First-principles data

At the transition-state theory on optB88-vdW//r²SCAN+rVV10 level, the reaction Ru(tmm)(CO)3 → RuC7H6O3* (in which its C bonds to the surface's N; Ru(tmm)(CO)3 = tricarbonyl(trimethylenemethane)ruthenium) on bare TiN(100) (1.16 nm² cell, gas at 10 Pa) (remark: r2SCAN+rVV10 missed its lab check on sticking probabilities) shows a log10 of the surface reaction rate constant relative to the adsorbed state, k in s⁻¹, T = 250 °C of 7.2.